According to PBEsol, a neutral Te vacancy in a sheet of MoTe2 (36-atom cell) has a height between the outermost atoms of 3.804 Å, a mean outward shift of the defect site's first shell of neighbours of -0.065 Å and a largest shift of a host atom of 0.166 Å.
According to PBE, Ta substituting for Mo in a sheet of WMoTe4 (16.7% Ta) has a height between the outermost atoms of 4.228 Å, a mean distance from the doped site to its 8 nearest neighbours of 2.844 Å and a change in area per atom of 0.109 %.
At the r2SCAN level, I substituting for S (next to 1 Pt and 2 Zr) in a sheet of ZrPtS2Se2 (25% I) shows a height between the outermost atoms of 4.032 Å, a mean distance from the doped site to its 3 nearest neighbours of 3.173 Å and a change in area per atom of 0.174 %.
According to PBE, a Sb_P center in a sheet of P (+0.8% in-plane biaxial strain, 3.12% Sb doping) has a height between the outermost atoms of 2.605 Å, a mean distance from the doped site to its 3 nearest neighbours of 2.570 Å and a change in area per atom of 0.000 %.
According to PBE, a neutral Ge vacancy (site 2 of 3) in a sheet of GeP (36-atom cell) has a height between the outermost atoms of 4.894 Å, a mean outward shift of the defect site's first shell of neighbours of -0.059 Å and a largest shift of a host atom of 0.329 Å.
According to PBEsol, a Sb_Ti center in a sheet of TiSe₂ (+3% in-plane biaxial strain, 14.3% Sb doping) has a height between the outermost atoms of 3.116 Å, a mean distance from the doped site to its 6 nearest neighbours of 2.741 Å and a change in area per atom of 0.000 %.
At the PBEsol level, a V_S⁰ center in a sheet of ordered AlSe₀.₅S₀.₅ (simulation box of 36 atoms) shows a height between the outermost atoms of 5.089 Å, a mean outward shift of the defect site's first shell of neighbours of -0.219 Å and a largest shift of a host atom of 0.258 Å.
At the PBEsol level, a Te_Hf⁰ center in a sheet of HfTe₂ (simulation box of 36 atoms) shows a height between the outermost atoms of 3.605 Å, a mean outward shift of the defect site's first shell of neighbours of 0.078 Å and a largest shift of a host atom of 0.105 Å.